Computed values

Zr₃N₄ (Fd3̄m, No. 227) by PET-OMat-S (machine-learned potential) => aggregate compressional wave velocity VP 7.258 km/s, isotropic aggregate VS 3.737 km/s, ΘD (elastic) 520.3 K